Computed values

Q: What does r2SCAN meta-GGA give for vacancy-assisted Ag migration in TiSi (Pnma) (on the Si site, paired with a V_Si, axes b < c < a)?
A: The silver Bader net charge in the minimum-energy state is -1.26 e, the Ag magnetic moment in the lowest-energy configuration is 0 μ_B, the ground-state relaxation volume is 4.4 Å3, the minimum Ag-Si distance in the ground state is 2.44 Å and the minimum Ag-Ti distance in the ground state is 2.66 Å.

Q: What does r2SCAN meta-GGA give for Ag migration by the vacancy mechanism in Ti3SiC2 (P63/mmc) (on Si's site, paired with a vacancy of Si)?
A: The q_Bader(Ag) at the transition state is -1.08 e, the magnetic moment of Ag at the transition state is 0 μ_B, the transition-state relaxation volume is 8.8 Å3, the shortest Ag–Si separation in the transition-state geometry is 2.45 Å and the shortest Ag–Ti separation in the transition-state geometry is 2.63 Å.

Task: estimate the r2SCAN meta-GGA result for Ag in an interstitial position (Ag_i) in GaAs (charge +1, atom: Ag with 4 Ga at 2.62 Å and 6 As at 2.88 Å, part of the defect).
Answer: ground-state partial charge on silver from Bader analysis 0.21 e

Q: What does r2SCAN meta-GGA give for an extra Ag atom in amorphous SiO2 of ordinary density, built by bond switching (charge 0, mean over cells) (remark: the glass is a bond-switching model)?
A: The Q_Bader(Ag) at the saddle point of the migration path is 0.16 e, the total magnetisation at the diffusion saddle point is 1 μ_B, the distance from Ag to its nearest atom at the transition state of migration is 2.56 Å and the transition-state strain energy of the glass matrix for migration is 0.20 eV.